DFT results

At the r²SCAN with a full core hole level, an O atom (neighbours Zn at 1.89 Å (which has 4 O), In at 2.06 Å (5 O), In at 2.10 Å (5 O)) in a-InGaZnO$_4$ at a low density of 4.75 g/cm³ (defect-free, quenched sample 5, 1 eV broadening, energy scale calibrated to ZnO's measured peak) (remark: not checked against measurements; a learned potential made the glass) shows an O K-edge absorption intensity at the top of peak 1 of 4 (as a cross section) of 0.90 Mb, a peak absorption cross section at the oxygen K edge (2nd peak out of 4) of 0.78 Mb, a maximum cross-section of the 3rd of 4 peaks in the O K-edge absorption spectrum of 0.69 Mb and an O K-edge absorption cross section at the 4th of 4 peaks of 0.40 Mb.